DFT results

Within HSE06+D3, GeO3Pb (R-3) is found to have a formation enthalpy of -1.5 eV per atom. LaAuAs2 (Pnma) was studied in r2SCAN+rVV10, where its mass per unit volume equals 8.99 g/cm³, its formation energy ΔE_cp relative to the most competing phases equals -3 meV atom⁻¹, its cohesive energy of the solid equals 4.48 eV per atom and its density of states at the Fermi level equals 0.13 per eV per atom. Within r2SCAN+U, CsVTeO6 (P3) is found to have a calculated E_g of 2.0 eV. Within GGA-PBE, BaAg2Si2 (I4/mmm) is found to have a magnetic moment of 0.0 Bohr magnetons per atom. CuI containing 10^18.5 Na atoms/cm³, grown at 200 °C and anion richness 1 (0 = anion-poor, 1 = anion-rich) was studied in VASP (PBEsol with hybrid band edges), where its log₁₀ of the free-hole density n_h in cm⁻³ equals 19.03, its acceptor level above the valence band maximum equals 0.150 eV, its log10 of the solubility limit in cm⁻³ equals 15.68 and its solute supersaturation Δμ equals 0.264 eV. Within rev-vdW-DF2, CCl2Ti2 (R-3m) is found to have a formation enthalpy of -1.5 eV per atom. CsPb6Rh2 (P4/mbm) was studied in GGA-PBE, where its formation enthalpy equals -0.1 eV per atom. Within r²SCAN, Ge2InTh2 (P4/mbm) is found to have a magnetic moment of 0.0 Bohr magnetons per atom.